{"compound": "Cd2Mg3S2Te3", "space_group": "R3m, #160", "system": "+1% biaxial strain parallel to (0001)", "method": "HISS", "calculated smallest direct gap [eV]": 1.872, "energy relative to the unstrained cell [meV/atom]": 1.504, "mean in-plane stress, positive in tension [GPa]": 0.803}